Computed values

crystal & space group & system & functional & remark & result \\
\hline
Ag5CuSn2 & Pmm2 & Ge substituting for Sn (site 1 of 2), 25% Ge & PBE & doubtful & mean density of states in a window of roughly ±0.4 eV centred on E$_F$ 0.263 states/eV per atom \\
body-centered cubic Ta & - & - & rSCAN & - & mean density of states in a window of roughly ±0.4 eV centred on E$_F$ 1.243 states/eV per atom \\
orthorhombic Mn$_2$NiPd$_3$Ge$_3$ & Amm2 & - & PBEsol & - & mean density of states in a window of roughly ±0.4 eV centred on E$_F$ 0.535 states/eV per atom; spin polarisation near the Fermi level -48.26 %; maximum atom-resolved spin moment 3.389 μ_B \\
cubic ZrNbF$_6$ & Fm-3m & neutral V$_{Zr}$, 32-atom supercell & r2SCAN & - & mean density of states in a window of roughly ±0.4 eV centred on E$_F$ 0.441 states/eV per atom \\